DFT results

B3LYP-D4/C-PCM predicts that the first transition state in the aqueous oxidation of the Si-As bond of SiF3-AsH2 (a cluster model of arsenic-doped silicon) by H2O2 (3 further explicit waters, etchant at 1 mol/L, multistep oxidation; at this point: Si-O forms and H transfer) has a Si-As distance (bond to the leaving group) of 2.371 Å, a magnitude of the imaginary frequency of 211 cm-1, a Si-O distance (forming bond) of 1.992 Å and an angle between the forming bond and the bond to the leaving group of 87 degrees. B3LYP-D4/C-PCM gives the third transition state in the aqueous cleavage of the Si-As bond of SiH2(OH)-AsH2 (a cluster model of arsenic-doped silicon) by HF with H3O⁺ (3 further explicit waters, etchant at 1 mol/L, its parts already together, associative path; at this point: H transfer) a Si-As distance (bond to the leaving group) of 2.474 Å and a magnitude of the imaginary frequency of 496 cm-1.